First-principles data

Crystal; Symmetry; Case; Method; Remark; Result; experiment
pabstite (BaO9Si3Sn); -; substitutional Al impurity at the Sn site (Al_Sn), growth conditions most conducive to defect formation; r2SCAN with HSE06 band edges; further charges may be stable; formation energy with Fermi level at valence band top (charge 0) 1.55 eV; -
monoclinic Sr5Zn; #12; -; r2SCAN; -; "mean Bader basin volume (Sr) 45.3 Å³; mean Bader basin volume (Zn) 57.4 Å³"; -
tetragonal NbAs(001)/fcc Ni(100) interface; -; -; r2SCAN+rVV10; the work of separation and contact potential missed their lab checks; "work of separation 3.87 J/m²; shortest distance across 2.33 Å; contact potential -0.58 eV"; -
monoclinic disodium hexatitanate; #12; -; GW (G0W0 from r2SCAN); -; calculated band gap 4.72 eV; band gap = 3.5 eV (powder)
Ti6Ir2In; C2/m; 193Ir Mössbauer spectrum; r2SCAN; -; "quadrupole splitting (Ir) 1.83 mm/s; field gradient Vzz (Ir) 11.3 ×10²¹ V/m²; field gradient's asymmetry (Ir) 0.55"; -
rhombohedral Ce3HfK4S8; #166; -; r2SCAN+rVV10; -; "mean Bader charge (K) 0.80 e; mean Bader charge (Ce) 1.81 e; mean Bader charge (Hf) 2.18 e; mean Bader charge (S) -1.35 e"; -
WFeRuIr; Pmmm; 193Ir Mössbauer spectrum; r2SCAN; -; "quadrupole splitting (Ir) 1.74 mm/s; field gradient Vzz (Ir) 10.0 ×10²¹ V/m²; field gradient's asymmetry (Ir) 0.90"; -
triclinic F12MnNa6; #2; -; r2SCAN+U; -; site moments (Mn) 2.51 μB; -
Sc2NiIrAl4; Amm2; 193Ir Mössbauer spectrum; r2SCAN; -; "quadrupole splitting (Ir) 0.67 mm/s; field gradient Vzz (Ir) 4.25 ×10²¹ V/m²; field gradient's asymmetry (Ir) 0.39"; -
tetragonal ordered Mg0.2Cd0.8O; #82; -; GW (G0W0 from r2SCAN); -; calculated least direct gap 1.81 eV; -
ferroelectric orthorhombic hafnium(IV) oxide; -; substitutional Fe impurity at the Hf site (Fe_Hf), growth conditions most conducive to defect formation; r2SCAN with HSE06 band edges; -; "formation energy with Fermi level at valence band top (charge +4) 0.24 eV; formation energy with Fermi level at valence band top (charge +3) -0.10 eV; formation energy with Fermi level at valence band top (charge +1) 0.67 eV; formation energy with Fermi level at valence band top (charge 0) 1.88 eV; formation energy with Fermi level at valence band top (charge -1) 3.31 eV; formation energy with Fermi level at valence band top (charge -2) 7.06 eV"; -
triclinic CsO8PtS2; #2; -; r2SCAN; -; "isochoric heat capacity (50 K) 60 J/(mol K); isochoric heat capacity (100 K) 103 J/(mol K); isochoric heat capacity (200 K) 161 J/(mol K); isochoric heat capacity (298 K) 200 J/(mol K); isochoric heat capacity (600 K) 259 J/(mol K); isochoric heat capacity (1000 K) 283 J/(mol K)"; -
triclinic Cu2PS5; #1; -; r2SCAN+rVV10 shifted to the HSE06 gap; -; direct absorption at 589 nm 19 per μm; -
orthorhombic SiP; Cmc21; -; HSE06 + SOC; -; undoped Seebeck coefficient (c, 900 K) 307 μV/K; -
tetragonal BiCa2NSr; #123; substitutional Gd impurity at the Ca site (Gd_Ca), growth conditions most conducive to defect formation; r2SCAN+rVV10 with HSE06 band edges; further charges may be stable; "formation energy with Fermi level at valence band top (charge +1) 0.10 eV; formation energy with Fermi level at valence band top (charge 0) 0.92 eV"; -
monoclinic AgO6SeTe; #15; -; r2SCAN; -; resistivity times mean free path along worst axis 393 ×10⁻¹⁶ Ω m²; -
CaMn2AsO4; C2; -; r2SCAN+U; -; energy above hull 163 meV/atom; -
rhombohedral platinum disulphide; #166; substitutional Cl impurity at the S site (Cl_S); HSE06; -; "transition level above valence band (+1/0) 1.28 eV; transition level below conduction band (+1/0) 0.80 eV; transition level above valence band (0/-1) 1.87 eV; transition level below conduction band (0/-1) 0.21 eV"; -
monoclinic Mn2Te4V; #12; -; r2SCAN + SOC; -; "magnetic anisotropy constant 0.98 MJ/m³; magnetic anisotropy energy 0.37 meV per magnetic atom; magnetic anisotropy field 3.4 T; magnetic hardness parameter 1.55; bound on the energy product 103 kJ/m³"; -
tetragonal AgCu2SbSe4; #121; negative charge carriers (e⁻); HSE06 + SOC; -; "Seebeck coefficient at 300 K (doping 1e+18 per cm³) -157 μV/K; Seebeck coefficient at 300 K (doping 1e+19 per cm³) -68 μV/K; Seebeck coefficient at 300 K (doping 1e+20 per cm³) -64 μV/K"; -
tetragonal Al4AuPt3Sr2; #115; 197Au Mössbauer spectroscopy; r2SCAN; -; "quadrupole splitting (Au) 1.99 mm/s; field gradient Vzz (Au) 18.8 ×10²¹ V/m²; field gradient's asymmetry (Au) 0.00"; -
tetragonal lanthanum oxide fluoride; -; substitutional Cl impurity at the O site (Cl_O), growth conditions most conducive to defect formation; r2SCAN with HSE06 band edges; -; formation energy with Fermi level in mid gap 0.71 eV; -
orthorhombic Au2Ir2Sc5; #64; -; r2SCAN; -; "field gradient Vzz (Ir) -15.1 ×10²¹ V/m²; field gradient's asymmetry (Ir) 0.74; quadrupole coupling size (Ir) 298 MHz; highest NQR line (Ir) 162 MHz; field gradient Vzz (Au) -16.8 ×10²¹ V/m²; field gradient's asymmetry (Au) 0.20"; -
monoclinic BiO4Ru; #7; -; r2SCAN; -; "rms displacement at 298 K (O, a) 0.096 Å; rms displacement at 298 K (O, b) 0.095 Å; rms displacement at 298 K (O, c) 0.085 Å"; -
rhombohedral LaNb6Sn5; #166; -; r2SCAN; -; elastic constant (C14) -10.6 GPa; -
tetragonal FeNiSn4; #124; -; r2SCAN + SOC; -; orbital moments (spins along a, Fe) 0.081 μB; -
tetragonal MnNb6Ru; #139; -; r2SCAN + SOC; -; "orbital moments (spins along c, Mn) 0.008 μB; orbital moments (spins along a, Mn) 0.007 μB"; -
PtSSe/PtTeS van der Waals heterostructure; -; -; r2SCAN+rVV10 with HSE06 band edges; this method failed a lab check: barrier for holes; hole barrier from the lower sheet into the upper -0.234 eV; -
monoclinic Co2NbZr; #11; -; r2SCAN + SOC; -; "orbital moments (spins along [0.06 0 1], Zr) -0.001 μB; orbital moments (spins along [0.06 0 1], Nb) 0.000 μB; orbital moments (spins along [1 0 0.23], Zr) -0.010 μB; orbital moments (spins along [1 0 0.23], Nb) -0.011 μB"; -
triclinic BaCu2S3SeSi; #1; -; r2SCAN; -; "rms displacement along one axis at 0 K (Ba) 0.043 Å; rms displacement along one axis at 0 K (Cu) 0.059 Å; rms displacement along one axis at 0 K (Si) 0.049 Å; rms displacement along one axis at 0 K (Se) 0.046 Å; rms displacement along one axis at 0 K (S) 0.055 Å"; -
orthorhombic FeIrRuTa; #47; -; r2SCAN; -; "quadrupole coupling size (Ir) 345 MHz; highest NQR line (Ir) 173 MHz"; -
orthorhombic Ga3LaPt2; #63; -; r2SCAN; -; "field gradient's asymmetry (La) 0.09; field gradient Vzz (Pt) -6.54 ×10²¹ V/m²; field gradient's asymmetry (Pt) 0.15"; -